Y$_{3}$N$_{2}$ (R-3m) by LDA -> density of states within about 0.2 eV of the Fermi level 0.657 states/eV per atom
Rb2NbSeBr5 (I4mm) by r²SCAN -> density 4.118 g/cm³, mean distance to the nearest neighbour 2.801 Å, lattice constant a 7.450 Å, lattice constant c 10.79 Å, mean distance from Br to its nearest neighbour 2.622 Å
K2ZnSiTe4 (I-42m) by LDA -> hole mass (harmonic mean over directions) 0.548 m_e, shear modulus (Hill average) 15.16 GPa, Young's modulus (Hill average) 37.96 GPa, elastic constant C11 40.97 GPa, elastic constant C12 17.92 GPa, elastic constant C13 12.02 GPa
YBaF$_{5}$ (P4/mmm), -0.75% (001) biaxial strain by HSE -> calculated smallest direct gap 8.768 eV